{"formula": "VTi2Si2", "sg": "#127", "xc": "DFT-r2SCAN", "number of 3d electrons per titanium atom in filled states": 3.1, "barycentre of the filled part of the Ti 3d band referenced to the Fermi energy [eV]": -1.82, "number of 3d electrons per vanadium atom in filled states": 3.9, "barycentre of the filled part of the V 3d band referenced to the Fermi energy [eV]": -1.29, "number of 3p electrons per silicon atom in filled states": 3.1, "barycentre of the filled part of the Si 3p band referenced to the Fermi energy [eV]": -3.43}
{"formula": "Au14MgGe", "sg": "#38", "xc": "DFT-r2SCAN", "V/N [Å³ per atom]": 18}